Calculated properties

## CH3C(C)CH2 adsorbed on Ru(0001)
rev-vdW-DF2 results
remark: this method missed its lab check
formation energy (against CH4(g) and H2(g)): 2.52 eV